Simulation summary

formula  space group  case  theory  remark  defect formation energy [eV]
Mn2V2O7 (manganese pyrovanadate)  No. 12  neutral vacant O site (3-fold site), 33-site supercell, all Δμ = 0 relative to the elemental phases  r²SCAN+rVV10  doubtful: it includes the strain energy of another functional's geometry  4.49
S8Sn3Ti  No. 166  neutral Ti self-interstitial, 24-site supercell, all Δμ = 0 relative to the elemental phases  MACE-MPA-0 (machine-learned potential)  -  -1.43
InN4Sc2Y  No. 99  neutral vacant In site, 32-site supercell, all Δμ = 0 relative to the elemental phases  GGA-PBE  -  3.80
Mo2STe3  No. 156  neutral vacant S site, 24-site supercell, all Δμ = 0 relative to the elemental phases  DFT-LDA  doubtful: it includes the strain energy of another functional's geometry  4.07
zinc-blende gallium arsenide  No. 216  neutral Ga self-interstitial, 54-atom simulation cell, As-rich chemical potentials  GGA-PBEsol  doubtful  2.81
AsGa6P5  No. 156  neutral vacant As site, 48-site supercell, all Δμ = 0 relative to the elemental phases  MACE-MPA-0 (machine-learned potential)  -  2.39
MoSeTe  No. 164  neutral Te-on-Se antisite, +1.2% biaxial strain in the (0001) plane of the ordered structure, 24-atom supercell, referenced to the pure elements  r²SCAN  doubtful: it includes the strain energy of another functional's geometry  0.62
SrAg2Si2  I4/mmm  neutral Si vacancy, 25-atom cell, from the pure elements  r²SCAN+SOC  doubtful: it includes the strain energy of another functional's geometry  1.44
Hf2Nb3WN6  P3m1  neutral W vacancy, 48-atom cell, from the pure elements  r²SCAN+D3(BJ)  doubtful: it includes the strain energy of another functional's geometry  -0.49
orthorhombic lanthanum tantalate  -  neutral vacant La site, 24-site supercell, all Δμ = 0 relative to the elemental phases  DFT-LDA  -  12.92
Mg6CuSb  Amm2  neutral Cu-on-Sb antisite, 32-atom cell, from the pure elements  r²SCAN  -  1.03
Mo4SSeTe6  No. 156  neutral S-on-Mo antisite (site 4 of 4), 36-site supercell, all Δμ = 0 relative to the elemental phases  r²SCAN+rVV10  -  4.51
wurtzite cadmium oxide  -  neutral O self-interstitial, biaxially strained by -1% in the (0001) plane, supercell of 36 atoms, cadmium-rich  SevenNet-l3i5 (machine-learned potential)  -  3.46
Ir2RuSi6  No. 164  neutral Ru-on-Si antisite (next to 4 Ir), 36-site supercell, all Δμ = 0 relative to the elemental phases  LAK  doubtful: it includes the strain energy of another functional's geometry  0.66
AlGaIn2O6  No. 146  neutral Al-on-In antisite (site 1 of 2), 40-site supercell, all Δμ = 0 relative to the elemental phases  MACE-MPA-0 (machine-learned potential)  -  -2.93
NbS2Se2W  No. 156  neutral vacant W site, 24-site supercell, all Δμ = 0 relative to the elemental phases  optB88-vdW  doubtful: it includes the strain energy of another functional's geometry  4.81